First-principles data

r2SCANh run on Ca23PtSb8(BO3)8 (P-6m2) finished: heat of formation = -2.5 eV/atom
r2SCAN meta-GGA run on tetragonal Y6ThIr6 (No. 107) (remark: the magnetic order is undecided) finished: maximum local moment m_max = 0.23 μB, magnetization = 0.01 T, absolute spin polarisation at the Fermi level = 12 %, E(lowest non-FM order) − E(FM) = -3 meV per magnetic atom
r2SCANh run on triclinic Sr16Ti6IrNbO32 (No. 2) finished: atomic volume = 14 Å³/atom
the study of a defect (r2SCAN+rVV10, against HSE06's band edges) run on Cu2MgSiTe4 (Pmn21), interstitial H finished: defect formation energy E_f (E_F at midgap, most favorable chemical potentials) = 0.96 eV
r2SCAN meta-GGA run on rhombohedral Mg2TeSe (No. 160), (11-20) surface finished: surface energy σ = 0.4 J/m2
HSE06 hybrid DFT run on Sr2Al2S5 (C2/c) finished: atomic volume = 24 Å³/atom
G0W0@r2SCAN run on orthorhombic Ra2PO2N2H (No. 19) finished: calculated QP gap at the G0W0 level = 4.84 eV
r2SCAN meta-GGA run on tetragonal AgAlSnSe4 (No. 82) finished: atomic volume = 27 Å³/atom
r2SCAN meta-GGA run on tetragonal CsRu6Al4As2 (No. 123) finished: atomic volume = 18 Å³/atom
the study of a defect (r2SCAN+rVV10, against HSE06's band edges) run on tetragonal AgCdZnAlS4 (No. 82), Pd incorporated on the Ag sublattice (Pd_{Ag}) finished: defect formation energy E_f (E_F at midgap, most favorable chemical potentials) = 1.27 eV
r2SCAN+rVV10 run on hcp Mg (P63/mmc) finished: magnetization M = 0.0 Bohr magnetons per atom
r2SCAN meta-GGA run on monoclinic CsTi5O8 (No. 6) (remark: the magnetic order is undecided) finished: maximum local moment m_max = 0.42 μB, magnetization = 0.06 T, E(lowest non-FM order) − E(FM) = 0.0 meV per magnetic atom
r2SCAN meta-GGA run on LiTa3N4 (P-3m1), (0001) surface finished: surface energy σ = 1.0 J/m2
HSE06 hybrid DFT run on orthorhombic LaAlP2 (No. 62) finished: calculated E_g (direct) = 0.71 eV
the RPA on formation and cohesion (on r2SCAN's orbitals) run on tetragonal Mg2NiRhSb2 (No. 115) finished: energy of formation from the elements within the RPA = -0.49 eV/atom, E_coh (RPA) = 3.51 eV/atom
a learned potential, on slabs that it relaxed and DFT didn't run on Cs2Mo3Re3Sb3Se3 (P-6) finished: weighted surface energy ⟨γ⟩ from the Wulff construction (slabs optimised with an ML potential, not with DFT) = 0.35 J/m2, Wulff area fraction of the main facet family from slabs relaxed with a machine-learning potential but not with DFT = 85 %, flatness of the equilibrium crystal shape from slabs relaxed with a machine-learning potential rather than DFT = 1, equilibrium crystal shape (ECS) elongation from MLFF-relaxed slabs without DFT relaxation = 4.02, Wulff shape sphericity (MLIP-relaxed slabs, no DFT relaxation) = 0.75